DFT results

- W2Fe3Si (space group P63/mmc): DFT (PBEsol) speed of sound (shear waves, polycrystal) 3.252 km s⁻¹, Debye temperature ΘD from the average sound velocity 471.5 K
- RuRh2Pd (space group P4/mmm), (110) face, 5.7 Å thick film: r2SCAN meta-GGA γ_surf 2.51 J/m2
- Sn4AsSeS2 (space group P2/m), neutral arsenic-on-selenium antisite defect (AsSe), 32-atom cell, chemical potentials of the pure elements: PET-OMat-S (machine-learned potential) formation energy E_f 0.86 eV
- Na2LiCa6N3Te3 (space group C2/m): PET-OMAD-S+D3(BJ) (machine-learned potential) Voigt–Reuss–Hill shear modulus 49.34 GPa, E_VRH 115.7 GPa, frequency of the highest optical mode at Γ in the computed cell 496.1 cm^-1, mixing energy relative to LiCa2NTe and NaCa2NTe in the P4/mmm structure 1.327 meV per atom, ν_VRH 0.172, polycrystalline longitudinal elastic wave velocity vl 5.588 km s⁻¹
- Zr4TiN5 (space group I4/m), neutral N interstitial, 30-atom cell, from the pure elements: BEEF-vdW (remark: doubtful: it includes the strain energy of another functional's geometry) formation energy E_f 2.80 eV
- SrTl3 (space group Pm-3m), (111) surface, 11.3 Å film: r2SCAN+SOC (remark: doubtful: the cells may differ in a second way, such as a distortion that only some of them made, so their differences needn't come from the stated change) work function φ 3.36 eV
- Mo6GaSi (space group Pm-3), arsenic replacing silicon (AsSi), substitution level 1/4: HSE06 hybrid DFT ΔE_sub 0.85 eV
- NbIr8 (space group I4/mmm), (110) surface, 17.4 Å film: HSE06 hybrid DFT work function φ 5.22 eV
- CuInHfO4 (space group Pmc21): r2SCAN-L DOS within ~0.4 eV of EF 0.214 states/eV per atom
- Hf3SiN (space group Cmcm), (110) surface, 12.9 Å film: HSE06 hybrid DFT work function φ 3.66 eV
- ordered SnSe0.25Te0.75 (space group P2/c), (110) face, 11.1 Å thick film: DFT (PBEsol) calculated energy band gap 0.34 eV
- V5Cr4 (space group I4/mmm), (110) face, 6.1 Å thick film: DFT (PBEsol) DOS within ~0.2 eV of EF 1.225 states/eV per atom
- Ti2W5 (space group R-3m): r2SCAN+SOC DOS within ~0.4 eV of EF 0.808 states/eV per atom
- Ca5Si2Bi (space group Fmmm), neutral Bi-on-Ca antisite (9-fold site), 32-atom cell: DFT (PBEsol) DOS within ~0.4 eV of EF 0.358 states/eV per atom
- hexagonal YH3O3 (space group P63/m), (0001) face, 8.7 Å thick film: DFT (PBEsol) γ_surf 0.70 J/m2
- Zr2TiS3Se3 (space group Cm), two-dimensional structure, 2 monolayers: r2SCAN+rVV10+SOC valence band maximum below the vacuum level 5.91 eV
- Sc2InN (space group R-3m), neutral scandium monovacancy (VSc), 28-atom simulation cell: DFT (PBEsol) DOS within ~0.4 eV of EF 0.561 states/eV per atom
- boron monoselenide (space group R3m), two-dimensional structure, number of layers: 1: rVV10 valence band maximum below the vacuum level 5.75 eV
- MgLa2Si2 (space group P4/mbm), calcium replacing lanthanum (CaLa), substitution level 1/12: DFT (PBEsol) DOS within ~0.4 eV of EF 0.484 states/eV per atom
- cadmium titanate (space group Pmc21), neutral oxygen monovacancy (VO) (site 3 of 4), 40-atom simulation cell: DSH calculated electronic gap between occupied and empty levels 2.088 eV
- MgSc2Se4 (space group P-42m): SevenNet-0 (machine-learned potential) mean atomic volume 29.8 Å³/atom
- FePt5 (space group P4/mmm), (110) face, 3.9 Å thick film: DFT (PBEsol) DOS within ~0.2 eV of EF 1.539 states/eV per atom, degree of spin polarisation around EF -2.71 %, maximum local spin moment 3.139 μ_B
- Y2Ni4ZnAs3 (space group P-4m2), neutral nickel monovacancy (VNi) (site 1 of 3), 30-atom simulation cell: DFT (PBEsol) DOS within ~0.4 eV of EF 0.531 states/eV per atom
- La2NiAl4Ge2 (space group I4/mmm), Sr substituting for La, 1 in 8: HSE06 hybrid DFT ΔE_sub 0.94 eV
- TiTaV2O6 (space group R3): r2SCAN meta-GGA a 5.130 Å, c-axis length 14.22 Å
- NbW2Cu2Al4 (space group C2/m): SevenNet-l3i5 (machine-learned potential) (remark: doubtful: the cell and its end members may not have kept one structure) mixing energy relative to W3Cu2Al4 and Nb3Cu2Al4 in the C2/m structure 15.39 meV per atom
- UNiSb2 (space group P4/nmm), (100) face, 8.6 Å thick film: PBEsol+SOC work function φ 4.07 eV
- Ni3InSnSe2 (space group R-3m), neutral tin-on-indium antisite defect (SnIn), 28-atom cell, chemical potentials of the pure elements: r2SCAN+SOC formation energy E_f 0.51 eV
- SrLa2Cu4Ag2 (space group Amm2): PET-OMAD-S (machine-learned potential) (remark: doubtful: it relaxed to a cell whose proportions differ from the given one's by over 8%) mean atomic volume 21.3 Å³/atom
- CuBiS2 (space group Fdd2), (010) face, 9.7 Å thick film: optB88-vdW (remark: doubtful: the cells may differ in a second way, such as a distortion that only some of them made, so their differences needn't come from the stated change) valence band maximum below the vacuum level 4.83 eV
- Ti2Ir2Co2ZnAl (space group P-4m2), neutral iridium-on-titanium antisite defect (IrTi) (site 2 of 2), 32-atom cell, chemical potentials of the pure elements: r2SCAN meta-GGA formation energy E_f 2.53 eV
- CaBi2O4 (space group Fdd2), (010) face, 6.0 Å thick film: HISS+SOC calculated energy band gap 3.54 eV